formula; symmetry; system; functional; typical Ni–Ni nearest-neighbor distance [Å]; typical shortest Ni–Al distance for each Ni atom [Å]; typical Al–Al nearest-neighbor distance [Å]
NiAl; Pm-3m; randomly placed Ni vacancies, 2.8 per 100 lattice sites, or 6% of the Ni sites; PBEsol; 2.82; 2.46; 2.83